| Compound | System | Method | Remark | ¹¹⁵In nuclear quadrupole coupling constant [MHz] | Voronoi atomic spin population ρ [electrons] |
|---|---|---|---|---|---|
| bixbyite indium oxide | Cd at the In position, charge +1, spin 1, on the In site with 6 O at a mean 2.19 Å, about C2 symmetry, nucleus: In with 6 O at 2.13 to 2.19 Å, 2.19 Å from the atom with the most spin, mean of 2 alike | PBEsol on HSE06 geometries | a lower, rearranged state exists | -95.5 | -0.004 |